DFT results

crystal & system & theory & remark & result \\
\hline
Ga$_{2}$O$_{3}$ in the amorphous phase & Ga atom (neighbours O at 1.80, 1.82, 1.82 and 1.88 Å; nearest metal Ga at 2.89 Å; 2.51 Å from the defect) at interstitial H (charge +1; as a hydroxyl; nearest metals Ga at 2.5 Å, Ga at 2.5 Å, Ga at 2.8 Å, Ga at 2.9 Å and Ga at 3.2 Å) & LAK on r2SCAN geometries & such values missed their lab check; a learned potential made the glass; includes a lasting rearrangement of the glass & C_Q(⁷¹Ga) 20.7 MHz; η$_{Q}$ 0.56 \\
low-density amorphous InGaZnO$_{4}$ (5.24 g/cm³) & Ga atom (bonded to 4 O; 3.85 Å from the defect) at an O vacancy with one H 2.3 Å away (charge +1; as H on metal; the missing O was bonded to 1 In, 1 Ga and 1 Zn; the metals nearest to the vacant site are In at 2.1 Å, Zn at 2.4 Å, Ga at 3.3 Å, In at 3.5 Å and Zn at 3.7 Å) & HSE06 on r2SCAN geometries & such values missed their lab check; a learned potential made the glass; includes a lasting rearrangement of the glass & C_Q(⁷¹Ga) -18.0 MHz \\
amorphous oxide of In and Ga in the atomic ratio 1:2 & Ga atom (bonded to 4 O; 3.85 Å from the defect) at interstitial H (charge -1; as H on metal; nearest metals Ga at 1.7 Å, Ga at 1.9 Å, In at 3.3 Å, Ga at 3.4 Å and Ga at 3.4 Å) & HSE06 on r2SCAN geometries & such values missed their lab check; a learned potential made the glass; usually not the lowest form at this charge & C_Q(⁷¹Ga) 23.8 MHz \\
amorphous 1:3:6 indium-gallium-zinc oxide & Ga atom (bonded to 4 O; 2.86 Å from the defect) at interstitial H (charge -1; as H on metal; nearest metals Zn at 1.7 Å, Zn at 1.7 Å, Ga at 2.9 Å, Zn at 3.1 Å and Ga at 3.4 Å) & HSE06 on r2SCAN geometries & such values missed their lab check; a learned potential made the glass; usually not the lowest form at this charge & C_Q(⁷¹Ga) -27.8 MHz \\
amorphous oxide of Ga and Zn in the atomic ratio 1:2 & Ga atom (bonded to 4 O at 1.82 to 1.92 Å), defect-free, melt-quenched sample 3 & HSE06 on r2SCAN geometries & such values missed their lab check; a learned potential made the glass & C_Q(⁷¹Ga) 22.5 MHz \\
amorphous Ga-Zn oxide (Ga:Zn = 1:5) & Ga atom (bonded to 4 O; 2.98 Å from the defect) (the higher in coupling of 2 such) at interstitial H (charge -1; as H on metal; nearest metals Zn at 1.6 Å, Zn at 1.7 Å, Zn at 2.7 Å, Zn at 2.9 Å and Zn at 3.0 Å) & r2SCAN meta-GGA & such values missed their lab check; a learned potential made the glass; usually not the lowest form at this charge; includes a lasting rearrangement of the glass & C_Q(⁷¹Ga) 11.4 MHz; η$_{Q}$ 0.84 \\
amorphous Ga-Zn oxide (Ga:Zn = 2:1) & Ga atom (bonded to 5 O; to 4 O without the defect; 2.42 Å from the defect) at interstitial H (charge -1; as a hydroxyl; nearest metals Ga at 2.4 Å, Ga at 2.5 Å, Ga at 2.6 Å, Ga at 2.8 Å and Zn at 3.0 Å) & LAK on r2SCAN geometries & such values missed their lab check; a learned potential made the glass; metals trap two of the electrons; includes a lasting rearrangement of the glass & C_Q(⁷¹Ga) 15.1 MHz \\
amorphous oxide of In and Ga in the atomic ratio 2:1 & Ga atom (bonded to 4 O; 3.60 Å from the defect) at an O vacancy holding one H (charge +1; as H on metal; the missing O was bonded to 4 In; nearest metals In at 2.2 Å, In at 2.2 Å, In at 2.5 Å, In at 2.6 Å and Ga at 3.6 Å) & r2SCAN meta-GGA & such values missed their lab check; a learned potential made the glass & C_Q(⁷¹Ga) 8.5 MHz; η$_{Q}$ 0.78 \\
amorphous 3:2:1 indium-gallium-zinc oxide & Ga atom (bonded to 5 O at 1.86 to 2.05 Å), defect-free, melt-quenched sample 4 & r2SCAN meta-GGA & such values missed their lab check; a learned potential made the glass & C_Q(⁷¹Ga) -20.4 MHz; η$_{Q}$ 0.17 \\
amorphous oxide of Ga and Zn in the atomic ratio 1:1 & Ga atom (with a share of the trapped electrons; neighbours O at 1.84, 1.97 and 2.02 Å; nearest metal Zn at 2.33 Å; 2.67 Å from the defect) at interstitial H (charge -1; as a hydroxyl; nearest metals Zn at 2.4 Å, Zn at 2.4 Å, Zn at 2.5 Å, Zn at 2.6 Å and Ga at 2.7 Å) & LAK on r2SCAN geometries & such values missed their lab check; a learned potential made the glass; metals trap two of the electrons; includes a lasting rearrangement of the glass & C_Q(⁷¹Ga) -33.2 MHz; η$_{Q}$ 0.85 \\
amorphous oxide of In and Ga in the atomic ratio 1:5 & Ga atom (neighbours O at 1.90, 1.94, 1.95, 2.17 and 2.33 Å; H at 1.58 Å; nearest metal Ga at 2.96 Å; 1.58 Å from the defect) at an O vacancy holding one H (charge -1; as H on metal; the missing O was bonded to 4 Ga; nearest metals Ga at 1.4 Å, Ga at 1.8 Å, Ga at 2.3 Å, Ga at 2.5 Å and Ga at 3.3 Å) & r2SCAN meta-GGA & such values missed their lab check; a learned potential made the glass; it may ionize in a larger cell; metals trap two of the electrons, and in HSE06 such forms are almost never as stable as charge +1 & C_Q(⁷¹Ga) -33.0 MHz; η$_{Q}$ 0.08 \\
amorphous 1:4:1 indium-gallium-zinc oxide & Ga atom (bonded to 4 O at 1.82 to 1.89 Å) (the higher in coupling of 2 such), defect-free, melt-quenched sample 6 & HSE06 on r2SCAN geometries & such values missed their lab check; a learned potential made the glass & C_Q(⁷¹Ga) -17.4 MHz \\
amorphous In-Ga-Zn oxide (In:Ga:Zn = 2:1:3) & Ga atom (bonded to 4 O at 1.84 to 1.91 Å), defect-free, quenched sample 7 & r2SCAN meta-GGA & such values missed their lab check; a learned potential made the glass & C_Q(⁷¹Ga) 14.1 MHz; η$_{Q}$ 0.39 \\
amorphous 1:3:2 indium-gallium-zinc oxide & Ga atom (bonded to 5 O; 2.34 Å from the defect) at interstitial H (charge +1; as a hydroxyl; nearest metals Ga at 2.3 Å, Ga at 2.4 Å, Zn at 2.5 Å, Zn at 2.9 Å and Ga at 3.1 Å) & LAK on r2SCAN geometries & such values missed their lab check; a learned potential made the glass; includes a lasting rearrangement of the glass & C_Q(⁷¹Ga) 12.0 MHz \\
amorphous oxide of In and Ga in the atomic ratio 3:1 & Ga atom (bonded to 4 O at 1.83 to 1.93 Å), defect-free, melt-quenched sample 7 & HSE06 on r2SCAN geometries & such values missed their lab check; a learned potential made the glass; the sign means little, as η is near 1 & C_Q(⁷¹Ga) -17.9 MHz \\
amorphous Ga-Zn oxide (Ga:Zn = 5:1) & Ga atom (bonded to 5 O; to 4 O without the defect; 2.53 Å from the defect) at interstitial H (charge -1; as a hydroxyl; nearest metals Ga at 2.5 Å, Zn at 2.6 Å, Ga at 2.7 Å, Zn at 2.8 Å and Ga at 3.0 Å) & HSE06 on r2SCAN geometries & such values missed their lab check; a learned potential made the glass; metals trap two of the electrons & C_Q(⁷¹Ga) 12.0 MHz \\
amorphous oxide of In and Ga in the atomic ratio 1:1 & Ga atom (bonded to 4 O; 2.42 Å from the defect) at interstitial H (charge +1; as a hydroxyl; nearest metals Ga at 2.4 Å, In at 2.6 Å, In at 2.6 Å, In at 2.7 Å and In at 2.9 Å) & HSE06 on r2SCAN geometries & such values missed their lab check; a learned potential made the glass & C_Q(⁷¹Ga) 11.8 MHz \\
amorphous 2:3:1 indium-gallium-zinc oxide & Ga atom (bonded to 5 O; 3.10 Å from the defect) at an O vacancy holding two H (charge +2; as one H on metal and a hydroxyl; the missing O was bonded to 1 In and 2 Ga; nearest metals Ga at 1.9 Å, In at 1.9 Å, Ga at 3.1 Å, Ga at 3.2 Å and Ga at 3.6 Å) & r2SCAN meta-GGA & such values missed their lab check; a learned potential made the glass; includes a lasting rearrangement of the glass & C_Q(⁷¹Ga) 14.8 MHz; η$_{Q}$ 0.56 \\
amorphous 1:2:1 indium-gallium-zinc oxide & Ga atom (with a share of the trapped electrons; neighbours O at 1.83, 1.83 and 1.96 Å; nearest metal In at 2.63 Å; 1.67 Å from the defect) at an O vacancy with one H 3.9 Å away (charge -1; as H on metal; the missing O was bonded to 1 In and 2 Ga; the metals nearest to the vacant site are In at 1.4 Å, Ga at 1.7 Å, Zn at 2.2 Å, Ga at 2.8 Å and Zn at 3.6 Å) & HSE06 on r2SCAN geometries & such values missed their lab check; a learned potential made the glass; metals trap two of the electrons, and in HSE06 such forms are almost never as stable as charge +1 & C_Q(⁷¹Ga) 21.2 MHz; η$_{Q}$ 0.54 \\
amorphous 1:1:2 indium-gallium-zinc oxide & Ga atom (bonded to 4 O; 2.86 Å from the defect) at interstitial H (charge +1; as a hydroxyl; nearest metals Zn at 2.4 Å, Zn at 2.6 Å, Zn at 2.8 Å, Ga at 2.9 Å and In at 3.0 Å) & HSE06 on r2SCAN geometries & such values missed their lab check; a learned potential made the glass; includes a lasting rearrangement of the glass & C_Q(⁷¹Ga) 15.9 MHz \\
amorphous 2:1:2 indium-gallium-zinc oxide & Ga atom (bonded to 4 O; 3.65 Å from the defect) at interstitial H (charge +1; as a hydroxyl; nearest metals In at 2.6 Å, Zn at 2.7 Å, In at 2.7 Å, Ga at 2.7 Å and In at 3.0 Å) & HSE06 on r2SCAN geometries & such values missed their lab check; a learned potential made the glass & C_Q(⁷¹Ga) 18.8 MHz \\